Calculated properties

ωB97X-D3(BJ) run on post-reaction complex of the ligand exchange Nb(CH3)3Cl2 + Zn(C2H5)2 → Nb(C2H5)(CH3)3Cl + Zn(C2H5)Cl in the gas phase, in the singlet electronic state finished: Cl-Zn Mayer bond order (additional bond between the two reactants) = 0.50, total Hirshfeld charge on the first reactant's atoms = -0.14 e